Simulation summary

Crystal & Method & Remark & Result & measured \\
\hline
hexagonal MoN(10$\bar{1}$0)/cubic Cu$_{3}$TaSe$_{4}$(100) & r²SCAN+rVV10 & this method failed a lab check: work of separation & work of separation (WoS) 0.57 J/m2 & - \\
Pm-3m MgAu(110) on R-3m B(10-11) & r²SCAN+rVV10 & this method failed a lab check: work of separation & work of separation (WoS) 2.55 J/m2 & - \\
tetragonal Ga$_{2}$AsP(001) [zincblende (100)]/cubic GaP(100), fit 2 & r²SCAN+rVV10 & - & interfacial separation energy per unit area 2.58 J/m2; potential energy step across the interfacial dipole layer -0.12 eV & - \\
orthorhombic Ta$_{3}$S$_{2}$(010)/cubic Cu$_{3}$NbS$_{4}$(110) & r²SCAN+rVV10 & this method failed a lab check: work of separation & work of separation (WoS) 0.47 J/m2 & - \\
trigonal Ta$_{2}$C(10$\bar{1}$0)/CrB-type TaB(010) & r²SCAN+rVV10 & - & work of separation (WoS) 5.68 J/m2; shortest nearest-neighbour distance across the interface 2.11 Å; junction contact potential -0.62 eV & - \\
rhombohedral BiAlO$_{3}$(11$\bar{2}$0)/cubic AlSb(110) & r²SCAN+rVV10 & - & work of separation (WoS) 1.24 J/m2; dipole potential step across the interface -1.71 eV & - \\
hexagonal Pd$_{2}$Ge(10$\bar{1}$0)/tetragonal CuAlS$_{2}$(101) & r²SCAN+rVV10 & this method failed a lab check: work of separation & work of separation (WoS) 1.09 J/m2 & - \\
Rh(001) in contact with LiAlO$_{2}$(100) & r²SCAN+rVV10 & this method failed a lab check: a work of adhesion's change between two substrates & interfacial cleavage energy 1.05 J/m2; W$_{ad}$ (capped at 2γ_metal) 1.05 J/m2 & - \\
hexagonal LiO(10$\bar{1}$2)/PbFCl-type BaHCl(001) & r²SCAN+rVV10 & - & work of separation (WoS) 0.54 J/m2; shortest nearest-neighbour distance across the interface 2.45 Å; dipole potential step across the interface -0.12 eV & - \\
Sn(100) on SiO2(111) (α-cristobalite structure) & r²SCAN+rVV10 & this method failed a lab check: a work of adhesion's change between two substrates & interfacial cleavage energy 0.17 J/m2; W$_{ad}$ (capped at 2γ_metal) 0.17 J/m2 & Sn on SiO2: work of adhesion 0.253 J/m² (505 K, liquid metal, in ultrahigh vacuum, sessile drop) \\
tetragonal InGaSb$_{2}$(001) [zincblende (100)]/cubic InAs(100), fit 3 & r²SCAN+rVV10 & - & interfacial separation energy per unit area 1.69 J/m2; potential energy step across the interfacial dipole layer 0.03 eV & - \\
tetragonal AuI(001)/SiO$_{2}$(001) [P4$_{1}$2$_{1}$2] & r²SCAN+rVV10 & - & work of separation (WoS) 0.35 J/m2; shortest nearest-neighbour distance across the interface 2.56 Å; dipole potential step across the interface -2.20 eV & - \\